## InAl3P2As2 in P-4m2, neutral As-on-P antisite, 32-atom cell
DFT (r2SCAN) results
mean radial displacement of the defect's first coordination shell (positive outward): 0.056 Å
displacement d_max of the most displaced host atom: 0.058 Å

## WRuCu2Al6 in C2
BEEF-vdW results
D(E) averaged from about 0.4 eV below to about 0.4 eV above EF: 0.469 states/eV per atom